First-principles data

compound & symmetry & system & theory & remark & result \\
\hline
KCrC4H4O10 & C2/m & neutral H vacancy, 40-atom cell & HSE & doubtful & computed largest eigenvalue gap in the neighborhood of the Fermi level 1.864 eV; computed energy gap between occupied and unoccupied states 1.864 eV; total spin moment m_s of the cell 1 μB; largest single-site spin moment (m_max) 2.866 μB \\
Mg3IrAu2 intermetallic & P4/mmm, tetragonal & - & HSE & doubtful: it includes the strain energy of another functional's geometry & formation energy per atom -0.53 eV per atom \\
aluminum germanide Al6Ge5 & R-3c, rhombohedral & bismuth at the aluminum position, 2.78% Bi & HSE & - & computed largest eigenvalue gap in the neighborhood of the Fermi level 0.412 eV; computed energy gap between occupied and unoccupied states 0.412 eV \\
Ru3RhCo3 intermetallic & R3m, rhombohedral & - & PET-OMat-S (machine-learned potential) & - & Hill-averaged shear modulus G_H 131.5 GPa; polycrystalline Young's modulus (Hill) 330.1 GPa; elastic tensor component C11 440.3 GPa; elastic tensor component C12 147.8 GPa; elastic tensor component C13 104.1 GPa; elastic tensor component C33 431.8 GPa \\